CdHg₂PdLi₄ (I4/mmm, no. 139) | a learned potential, at 300 K with vibrations, on a structure that the potential relaxed and DFT didn't | volume at 300 K from a machine-learned potential including vibrational effects: 16.49 A^3/atom
MoO₃·H₂O (P1̄, no. 2) | the Bethe-Salpeter equation (on r2SCAN's bands) | lowest singlet exciton binding energy from the Bethe–Salpeter equation: 2.017 eV | E(first bright exciton) − E(S1): 981 meV | offset above S1 of the lowest singlet exciton that is not optically dark: 102 meV | E(S1) − E(T1): 277.9 meV
tin(II) sulfide (SnS) (P4/nmm, no. 129) | r2SCAN+rVV10 | net spin moment: 0.00 Bohr magnetons per atom
FeLiSi (P2₁/m, no. 11) | r2SCAN meta-GGA | theoretical density: 3.71 g cm⁻³ | E_coh per atom: 3.77 eV per atom | electronic DOS g(EF): 0.429 per eV per atom